Relaxed structures from a DFT study of these cases:
- tetraisopropoxohafnium adsorbed on amorphous HfO2 with 6.7 OH per nm²
- the reaction O-H* + Hf(OiPr)4 → O-Hf(OiPr)3* + iPrOH (Hf(OiPr)4 = tetraisopropoxohafnium) on amorphous HfO2 with 6.7 OH per nm²
- the reaction Hf(OiPr)4 → Hf(OiPr)3* + OiPr* (Hf(OiPr)4 = tetraisopropoxohafnium) on amorphous HfO2 with 6.7 OH per nm²

They can include metastable forms and reference structures, such as a clean host or a free molecule. Learned potentials proposed many of the starting structures, and made any amorphous part.

A slab (C9H48Hf57O129), relaxed in r2SCAN+rVV10 with the first 98 atoms held:
243
Lattice="15.2472 0 0 -0.319 15.6743 0 0 0 35" pbc="T T F"
H 7.604 2.005 6
H -0.179 9.842 6
O 8.225 2.324 6.655
O 0.442 10.161 6.655
H 1.45 0.731 7.021
H 4.524 0.804 7.006
H 8.914 8.568 7.021
H 11.988 8.641 7.006
O 8.821 7.727 7.479
O 1.038 15.564 7.479
O 3.826 1.022 7.627
O 11.291 8.86 7.627
H 10.919 1.131 7.691
H 3.136 8.968 7.691
O 7.547 5.319 7.87
O -0.236 13.156 7.87
O 5.129 7.232 8.066
O 12.593 15.069 8.066
Hf 7.816 3.453 8.209
H 10.625 4.383 8.22
Hf 0.032 11.29 8.209
H 2.842 12.22 8.22
O 5.897 3.012 8.3
O 10.089 3.586 8.312
O 13.361 10.85 8.3
O 2.306 11.423 8.312
O 10.721 0.922 8.61
Hf 7.031 7.106 8.558
O 2.938 8.759 8.61
Hf 14.495 14.944 8.558
O 2.511 3.734 8.75
O 9.975 11.571 8.75
O 11.856 6.194 8.916
Hf 10.344 7.409 8.914
O 4.073 14.031 8.916
Hf 2.561 15.247 8.914
Hf 4.123 2.649 8.981
H 1.353 7.215 8.958
Hf 11.587 10.486 8.981
H 8.817 15.052 8.958
O 14.827 1.235 9.287
O 7.044 9.072 9.287
O 0.89 6.638 9.578
O 8.354 14.475 9.578
O 14.596 4.25 9.751
Hf 4.214 7.455 9.782
O 6.813 12.088 9.751
Hf 11.678 15.292 9.782
O 8.764 6.704 9.932
O 0.981 14.541 9.932
Hf 10.463 2.474 10.042
Hf 2.68 10.312 10.042
O 3.262 1.059 10.13
O 8.433 2.797 10.117
Hf 1.417 4.688 10.109
O 10.726 8.896 10.13
O 0.65 10.634 10.117
Hf 8.881 12.526 10.109
Hf 13.088 5.505 10.356
O 3.423 5.713 10.39
O 6.07 6.754 10.431
Hf 5.305 13.342 10.356
O 10.887 13.55 10.39
O 13.534 14.591 10.431
O 11.571 4.074 10.567
O 3.788 11.911 10.567
O 12.37 1.489 10.836
Hf 14.381 2.308 10.78
O 4.586 9.326 10.836
Hf 6.598 10.145 10.78
O 4.514 3.097 10.872
O 11.978 10.934 10.872
O 10.217 0.44 10.973
O 13.995 7.212 10.951
O 2.434 8.277 10.973
O 6.212 15.049 10.951
O 1.076 2.909 11.216
O 8.54 10.746 11.216
O 6.831 4.718 11.661
Hf 7.788 6.702 11.7
Hf 0.68 7.495 11.69
O 14.295 12.555 11.661
Hf 0.005 14.54 11.7
Hf 8.144 15.332 11.69
Hf 4.758 4.939 11.828
Hf 12.222 12.776 11.828
Hf 2.804 2.056 11.92
Hf 10.268 9.893 11.92
O 0.854 5.526 11.956
O 8.318 13.363 11.956
O 11.955 6.266 12.061
O 4.172 14.104 12.061
O 10.081 2.694 12.168
Hf 8.046 3.218 12.179
O 13.575 4.257 12.203
O 2.298 10.531 12.168
Hf 0.263 11.055 12.179
O 5.792 12.094 12.203
O 1.735 0.35 12.335
O 14.598 0.892 12.266
O 7.28 1.349 12.329
O 9.202 8.183 12.334
O 6.811 8.725 12.265
O 14.744 9.184 12.33
O 1.409 13.028 12.548
O 3.047 4.079 12.596
Hf 11.322 4.382 12.633
O 9.186 5.186 12.556
O 10.501 11.923 12.579
Hf 3.526 12.229 12.635
Hf 3.594 8.727 12.743
Hf 11.352 0.872 12.764
O 4.589 6.863 12.79
Hf 13.143 7.798 12.773
O 12.059 14.714 12.785
Hf 5.355 15.65 12.755
O 4.196 1.231 13.154
O 11.69 9.092 13.156
O 9.63 0.031 13.489
O 12.131 2.608 13.499
O 1.851 7.912 13.468
O 4.354 10.46 13.488
Hf 14.966 4.736 13.603
O 14.561 6.737 13.601
Hf 7.163 12.578 13.617
O 6.741 14.57 13.602
O 7.346 6.661 13.727
O 14.814 14.501 13.724
O 5.154 4.563 13.914
O 12.621 12.384 13.892
Hf 0.577 0.936 13.988
Hf 8.037 8.769 13.987
O 2.185 2.28 14.241
O 9.65 10.111 14.218
O 0.1 11.416 14.246
O 14.933 2.773 14.261
O 7.904 3.54 14.26
O 7.152 10.608 14.26
O 10.695 4.781 14.529
O 2.91 12.634 14.531
Hf 3.085 4.217 14.583
Hf 10.537 12.054 14.558
Hf 12.948 14.538 14.734
O 1.392 5.277 14.803
Hf 8.737 5.508 14.752
Hf 5.475 6.681 14.751
O 4.037 8.375 14.831
O 8.851 13.126 14.814
Hf 0.96 13.349 14.754
O 11.806 0.535 14.88
H 15.008 7.155 14.922
H 7.205 15.072 14.884
O 5.899 1.375 14.992
O 13.419 9.251 15.015
Hf 13.141 2.33 15.144
O 13.418 4.515 15.066
O 9.451 7.586 15.06
Hf 5.351 10.147 15.14
O 5.627 12.327 15.105
O 1.655 15.42 15.066
Hf 3.666 1.025 15.164
O 12.258 7.1 15.246
Hf 11.134 8.868 15.15
O 4.428 14.909 15.342
O 14.251 0.593 15.392
Hf 6.187 3.398 15.376
Hf 2.2 7.295 15.375
O 6.471 8.414 15.394
Hf 13.645 11.278 15.366
O 11.225 13.77 15.542
Hf 9.659 15.106 15.459
O 3.738 5.947 15.623
O 4.114 3.038 15.829
O 6.822 5.357 15.849
O 0.13 7.411 15.842
O 11.563 10.875 15.812
O 7.559 15.3 15.814
O 14.267 13.222 15.856
Hf 11.892 5.307 16.058
Hf 4.082 13.083 16.109
H 9.32 2 16.26
O 9.833 1.282 16.654
O 12.057 3.171 16.74
O 9.784 5.322 16.684
O 4.195 10.918 16.703
O 1.969 13.133 16.706
Hf 6.209 0.283 16.809
Hf 13.743 8.188 16.796
O 2.324 8.535 16.943
H 11.276 2.658 17.013
H 3.474 10.317 16.978
O 6.74 2.419 17.132
O 11.668 8.702 17.233
O 14.113 10.312 17.176
O 4.183 0.895 17.259
H 9.988 12.663 17.285
H 9.388 5.746 17.45
H 1.553 8.607 17.526
H 1.583 13.593 17.456
H 4.13 1.786 17.624
O 13.007 6.266 17.592
H 11.603 9.592 17.601
O 5.162 14.044 17.634
O 9.673 14.664 17.593
H 7.345 2.681 17.86
H 14.594 10.497 17.987
C 9.919 13.355 18.132
H 12.055 13.609 18.165
H 7.829 12.937 18.411
O 7.292 0.156 18.501
H 13.221 6.015 18.492
O 14.868 8.276 18.48
H 5.593 13.858 18.47
Hf 9.125 0.665 18.61
O 8.876 2.647 18.847
H 7.914 5.104 18.877
C 11.251 13.345 18.855
H -0.07 7.5 18.95
C 8.753 12.902 18.992
H 10.52 4.744 19.106
H 8.914 11.874 19.326
H 11.46 12.352 19.261
H 11.24 14.064 19.677
H 6.859 4.083 19.849
C 7.837 4.567 19.827
C 8.946 3.533 19.947
H 8.639 13.536 19.876
C 10.329 4.164 20.012
H 11.093 3.387 20.086
O 9.853 0.278 20.349
H 7.879 5.291 20.643
H 8.789 2.964 20.878
H 10.421 4.824 20.878
H 12.041 0.875 21.685
H 10.194 14.59 21.704
C 9.78 15.609 21.688
H 7.749 14.944 22.004
C 11.126 0.887 22.279
H 10.73 1.905 22.284
H 8.369 0.948 22.475
C 8.474 15.616 22.467
H 11.372 0.605 23.304
H 8.633 15.298 23.499

A slab (C12H56Hf57O130), relaxed in r2SCAN+rVV10 with the first 98 atoms held:
255
Lattice="15.2472 0 0 -0.319 15.6743 0 0 0 35" pbc="T T F"
H 7.604 2.005 6
H -0.179 9.842 6
O 8.225 2.324 6.655
O 0.442 10.161 6.655
H 1.45 0.731 7.021
H 4.524 0.803 7.005
H 8.914 8.568 7.021
H 11.988 8.641 7.005
O 8.821 7.727 7.479
O 1.038 15.564 7.479
O 3.826 1.022 7.627
O 11.291 8.86 7.627
H 10.919 1.131 7.691
H 3.136 8.968 7.691
O 7.547 5.319 7.869
O -0.236 13.156 7.869
O 5.129 7.232 8.066
O 12.593 15.069 8.066
Hf 7.816 3.453 8.209
H 10.625 4.383 8.22
Hf 0.033 11.29 8.209
H 2.842 12.22 8.22
O 5.897 3.012 8.3
O 10.089 3.586 8.311
O 13.361 10.85 8.3
O 2.306 11.423 8.311
O 10.721 0.922 8.61
Hf 7.031 7.106 8.559
O 2.938 8.759 8.61
Hf 14.495 14.944 8.559
O 2.511 3.734 8.75
O 9.975 11.571 8.75
O 11.856 6.194 8.916
Hf 10.344 7.409 8.914
O 4.073 14.031 8.916
Hf 2.561 15.247 8.914
Hf 4.123 2.649 8.981
H 1.353 7.215 8.958
Hf 11.587 10.486 8.981
H 8.817 15.052 8.958
O 14.827 1.235 9.287
O 7.044 9.072 9.287
O 0.89 6.638 9.578
O 8.354 14.475 9.578
O 14.596 4.25 9.751
Hf 4.214 7.455 9.782
O 6.813 12.087 9.751
Hf 11.678 15.292 9.782
O 8.764 6.704 9.932
O 0.981 14.541 9.932
Hf 10.463 2.474 10.042
Hf 2.68 10.312 10.042
O 3.262 1.059 10.13
O 8.433 2.797 10.117
Hf 1.417 4.688 10.109
O 10.726 8.896 10.13
O 0.65 10.634 10.117
Hf 8.881 12.526 10.109
Hf 13.088 5.505 10.356
O 3.423 5.713 10.389
O 6.07 6.754 10.431
Hf 5.305 13.342 10.356
O 10.887 13.55 10.389
O 13.534 14.591 10.431
O 11.571 4.074 10.567
O 3.788 11.911 10.567
O 12.37 1.489 10.836
Hf 14.381 2.308 10.78
O 4.587 9.326 10.836
Hf 6.598 10.145 10.78
O 4.514 3.097 10.872
O 11.978 10.934 10.872
O 10.217 0.44 10.973
O 13.995 7.212 10.951
O 2.434 8.277 10.973
O 6.212 15.049 10.951
O 1.076 2.909 11.216
O 8.54 10.746 11.216
O 6.831 4.718 11.661
Hf 7.788 6.702 11.7
Hf 0.68 7.495 11.69
O 14.295 12.555 11.661
Hf 0.005 14.54 11.7
Hf 8.144 15.332 11.69
Hf 4.758 4.939 11.828
Hf 12.222 12.776 11.828
Hf 2.804 2.056 11.92
Hf 10.268 9.893 11.92
O 0.854 5.526 11.956
O 8.318 13.363 11.956
O 11.955 6.266 12.061
O 4.172 14.104 12.061
O 10.081 2.694 12.168
Hf 8.046 3.218 12.179
O 13.575 4.257 12.203
O 2.298 10.531 12.168
Hf 0.263 11.055 12.179
O 5.792 12.095 12.203
O 1.733 0.35 12.337
O 14.595 0.898 12.27
O 7.28 1.348 12.327
O 9.198 8.186 12.333
O 6.808 8.728 12.267
O 14.742 9.188 12.327
O 3.048 4.081 12.595
Hf 11.336 4.378 12.645
O 9.185 5.191 12.562
O 10.504 11.921 12.581
Hf 3.524 12.231 12.634
O 1.409 13.028 12.55
Hf 3.594 8.73 12.743
Hf 11.351 0.873 12.766
O 4.587 6.864 12.79
Hf 13.143 7.8 12.769
O 12.057 14.713 12.786
Hf 5.356 15.65 12.755
O 4.195 1.229 13.157
O 11.686 9.088 13.157
O 9.621 0.033 13.487
O 12.13 2.604 13.5
O 1.853 7.916 13.468
O 4.348 10.466 13.496
Hf 14.957 4.737 13.604
O 14.568 6.747 13.593
Hf 7.171 12.563 13.607
O 6.736 14.555 13.594
O 7.342 6.662 13.728
O 14.813 14.503 13.726
O 5.154 4.566 13.915
O 12.623 12.388 13.896
Hf 0.565 0.941 13.989
Hf 8.037 8.768 13.989
O 2.178 2.283 14.231
O 9.648 10.111 14.223
O 0.105 11.417 14.248
O 14.929 2.777 14.289
O 7.902 3.542 14.264
O 7.145 10.602 14.261
O 10.68 4.754 14.54
O 2.921 12.659 14.53
Hf 3.082 4.218 14.58
Hf 10.542 12.054 14.561
Hf 5.472 6.686 14.748
Hf 12.938 14.538 14.739
O 1.39 5.277 14.807
Hf 8.744 5.513 14.752
O 4.038 8.376 14.832
O 8.849 13.112 14.8
Hf 0.956 13.349 14.755
O 11.804 0.536 14.879
H 15.01 7.167 14.912
H 7.173 14.943 14.889
O 5.93 1.377 14.964
O 13.375 4.542 14.981
O 13.415 9.249 15.012
O 9.45 7.583 15.059
Hf 5.349 10.147 15.146
O 5.635 12.33 15.112
O 1.651 15.428 15.071
Hf 3.647 1.021 15.154
Hf 13.132 2.325 15.16
Hf 11.139 8.869 15.156
O 12.255 7.103 15.275
O 4.443 14.926 15.325
O 14.249 0.59 15.398
Hf 6.189 3.414 15.38
Hf 2.197 7.293 15.375
O 6.47 8.415 15.399
Hf 13.647 11.276 15.37
O 11.213 13.777 15.547
Hf 9.631 15.109 15.454
O 3.739 5.945 15.622
O 4.112 3.026 15.813
O 0.131 7.418 15.835
O 11.567 10.877 15.816
O 7.521 15.175 15.828
O 6.822 5.357 15.854
O 14.271 13.22 15.859
H 9.486 2.108 16.08
Hf 11.896 5.29 16.067
Hf 4.095 13.098 16.105
O 9.693 1.28 16.524
Hf 6.235 0.32 16.727
O 9.792 5.334 16.694
O 4.202 10.937 16.712
O 1.98 13.141 16.705
O 12.205 3.226 16.783
Hf 13.741 8.18 16.795
O 2.325 8.521 16.951
H 3.478 10.344 16.996
O 4.199 0.892 17.243
O 6.659 2.417 17.154
O 11.671 8.706 17.24
O 14.12 10.307 17.173
H 9.9 12.722 17.226
H 9.414 5.796 17.448
H 11.8 2.679 17.526
H 1.551 8.59 17.531
H 1.588 13.589 17.46
H 4.16 1.798 17.574
O 13.026 6.256 17.59
H 11.609 9.593 17.615
O 5.187 14.098 17.622
O 9.663 14.722 17.603
H 7.329 2.622 17.868
H 14.602 10.483 17.984
H 7.677 13.008 18.1
C 9.784 13.376 18.097
H 14.011 1.311 18.259
H 7.579 4.989 18.306
H 11.916 13.458 18.317
H 5.704 13.807 18.377
O 7.444 0.218 18.489
H 13.308 5.95 18.453
O 14.868 8.273 18.479
Hf 9.576 0.874 18.642
O 11.396 1.742 18.763
C 8.51 12.953 18.804
O 8.555 2.616 18.94
C 11.04 13.247 18.934
H 12.922 15.533 18.909
H -0.088 7.507 18.977
H 13.353 3.578 19.133
H 9.854 4.196 19.067
H 7.046 0.695 19.228
C 13.594 0.859 19.164
H 8.602 11.922 19.154
H 11.135 12.232 19.327
C 7.83 4.862 19.362
C 8.935 3.835 19.556
C 12.454 1.706 19.708
H 8.301 13.601 19.657
H 8.123 5.833 19.772
H 11.014 13.943 19.774
H 14.399 0.767 19.897
H 6.925 4.538 19.883
C 12.919 3.122 20.027
H 12.082 3.736 20.365
O 9.663 0.212 20.464
H 12.071 1.241 20.628
H 13.679 3.108 20.811
C 9.232 3.608 21.03
H 10.018 2.86 21.153
H 8.335 3.249 21.542
H 9.556 4.535 21.511
H 7.17 14.742 21.512
H 7.413 0.83 21.702
C 9.405 0.008 21.827
H 9.446 13.552 21.816
H 10.884 14.529 22.148
C 7.584 15.595 22.056
C 9.811 14.444 22.33
H 9.788 0.88 22.38
H 7.354 15.474 23.117
H 9.652 14.314 23.402

A slab (H28Hf56O126), relaxed in r2SCAN+rVV10 with the first 98 atoms held:
210
Lattice="15.2472 0 0 -0.319 15.6743 0 0 0 35" pbc="T T F"
H 7.604 2.005 6
H -0.179 9.842 6
O 8.225 2.324 6.655
O 0.442 10.161 6.655
H 1.45 0.731 7.021
H 4.524 0.803 7.005
H 8.914 8.568 7.021
H 11.988 8.641 7.005
O 8.821 7.727 7.479
O 1.038 15.564 7.479
O 3.826 1.022 7.627
O 11.291 8.86 7.627
H 10.919 1.131 7.691
H 3.136 8.968 7.691
O 7.547 5.319 7.869
O -0.236 13.156 7.869
O 5.129 7.232 8.066
O 12.593 15.069 8.066
Hf 7.816 3.453 8.209
H 10.625 4.383 8.22
Hf 0.033 11.29 8.209
H 2.842 12.22 8.22
O 5.897 3.012 8.3
O 10.089 3.586 8.311
O 13.361 10.85 8.3
O 2.306 11.423 8.311
O 10.721 0.922 8.61
Hf 7.031 7.106 8.559
O 2.938 8.759 8.61
Hf 14.495 14.944 8.559
O 2.511 3.734 8.75
O 9.975 11.571 8.75
O 11.856 6.194 8.916
Hf 10.344 7.409 8.914
O 4.073 14.031 8.916
Hf 2.561 15.247 8.914
Hf 4.123 2.649 8.981
H 1.353 7.215 8.958
Hf 11.587 10.486 8.981
H 8.817 15.052 8.958
O 14.827 1.235 9.287
O 7.044 9.072 9.287
O 0.89 6.638 9.578
O 8.354 14.475 9.578
O 14.596 4.25 9.751
Hf 4.214 7.455 9.782
O 6.813 12.087 9.751
Hf 11.678 15.292 9.782
O 8.764 6.704 9.932
O 0.981 14.541 9.932
Hf 10.463 2.474 10.042
Hf 2.68 10.312 10.042
O 3.262 1.059 10.13
O 8.433 2.797 10.117
Hf 1.417 4.688 10.109
O 10.726 8.896 10.13
O 0.65 10.634 10.117
Hf 8.881 12.526 10.109
Hf 13.088 5.505 10.356
O 3.423 5.713 10.389
O 6.07 6.754 10.431
Hf 5.305 13.342 10.356
O 10.887 13.55 10.389
O 13.534 14.591 10.431
O 11.571 4.074 10.567
O 3.788 11.911 10.567
O 12.37 1.489 10.836
Hf 14.381 2.308 10.78
O 4.587 9.326 10.836
Hf 6.598 10.145 10.78
O 4.514 3.097 10.872
O 11.978 10.934 10.872
O 10.217 0.44 10.973
O 13.995 7.212 10.951
O 2.434 8.277 10.973
O 6.212 15.049 10.951
O 1.076 2.909 11.216
O 8.54 10.746 11.216
O 6.831 4.718 11.661
Hf 7.788 6.702 11.7
Hf 0.68 7.495 11.69
O 14.295 12.555 11.661
Hf 0.005 14.54 11.7
Hf 8.144 15.332 11.69
Hf 4.758 4.939 11.828
Hf 12.222 12.776 11.828
Hf 2.804 2.056 11.92
Hf 10.268 9.893 11.92
O 0.854 5.526 11.956
O 8.318 13.363 11.956
O 11.955 6.266 12.061
O 4.172 14.104 12.061
O 10.081 2.694 12.168
Hf 8.046 3.218 12.179
O 13.575 4.257 12.203
O 2.298 10.531 12.168
Hf 0.263 11.055 12.179
O 5.792 12.095 12.203
O 1.741 0.348 12.337
O 14.598 0.888 12.263
O 7.278 1.347 12.333
O 9.201 8.186 12.336
O 6.813 8.726 12.264
O 14.742 9.184 12.328
O 1.407 13.026 12.548
O 3.047 4.081 12.595
Hf 11.31 4.39 12.634
O 9.191 5.191 12.551
O 10.512 11.916 12.596
Hf 3.528 12.226 12.635
Hf 11.375 0.888 12.744
Hf 3.59 8.726 12.744
O 4.587 6.865 12.791
Hf 13.144 7.803 12.767
O 12.053 14.701 12.791
Hf 5.358 15.631 12.774
O 4.231 1.259 13.16
O 11.68 9.078 13.159
O 9.634 0.073 13.468
O 12.136 2.622 13.488
O 1.846 7.912 13.468
O 4.355 10.458 13.484
Hf 14.954 4.73 13.609
O 14.543 6.73 13.606
Hf 7.171 12.571 13.611
O 6.772 14.575 13.614
O 7.344 6.66 13.728
O 14.81 14.497 13.727
O 5.149 4.568 13.915
O 12.617 12.398 13.915
Hf 0.576 0.93 13.991
Hf 8.039 8.768 13.991
O 2.187 2.273 14.229
O 7.883 3.572 14.242
O 9.652 10.109 14.235
O 0.1 11.406 14.243
O 14.932 2.766 14.26
O 7.152 10.605 14.26
O 10.692 4.791 14.533
O 2.906 12.625 14.528
Hf 3.077 4.213 14.58
Hf 10.545 12.047 14.581
O 11.815 0.539 14.835
O 1.386 5.271 14.803
Hf 8.738 5.511 14.758
Hf 5.471 6.69 14.751
O 4.031 8.378 14.834
O 8.854 13.112 14.805
Hf 0.957 13.346 14.757
Hf 12.94 14.522 14.752
H 15.001 7.151 14.923
H 7.227 15.018 14.934
O 5.949 1.398 15.04
O 13.408 9.227 15.011
Hf 13.133 2.311 15.141
O 13.412 4.494 15.089
O 9.445 7.581 15.067
Hf 5.349 10.153 15.139
O 5.628 12.333 15.079
O 1.659 15.422 15.067
Hf 3.674 1.02 15.158
Hf 11.139 8.86 15.162
O 12.244 7.08 15.301
O 4.449 14.919 15.256
O 14.251 0.579 15.394
Hf 6.182 3.427 15.36
Hf 2.194 7.289 15.377
O 6.467 8.418 15.394
Hf 13.652 11.259 15.373
Hf 9.666 15.118 15.374
O 3.735 5.944 15.619
O 11.205 13.776 15.617
O 4.107 3.03 15.821
O 0.126 7.403 15.842
O 11.576 10.863 15.82
O 6.816 5.369 15.861
O 14.28 13.205 15.858
O 7.603 15.268 15.854
Hf 11.878 5.272 16.083
Hf 4.099 13.119 16.079
O 11.999 3.107 16.714
O 9.773 5.321 16.714
O 4.212 10.952 16.702
O 1.994 13.159 16.704
Hf 6.276 0.327 16.823
Hf 13.732 8.156 16.802
O 10.142 0.649 16.974
H 11.279 2.517 17.007
O 2.318 8.509 16.957
H 3.487 10.369 16.996
O 4.205 0.856 17.241
O 6.69 2.475 17.173
O 11.668 8.695 17.247
O 14.135 10.282 17.165
H 9.403 5.832 17.439
H 1.548 8.574 17.541
H 1.613 13.629 17.451
H 9.397 0.623 17.587
H 4.128 1.741 17.617
O 13.01 6.229 17.61
H 11.601 9.575 17.635
O 5.236 14.07 17.572
H 7.115 2.825 17.956
H 14.605 10.464 17.982
H 5.66 13.868 18.41
H 13.301 5.944 18.477
O 14.85 8.248 18.489
O 7.24 0.215 18.575
H -0.111 7.49 19.002
H 7.526 0.84 19.24
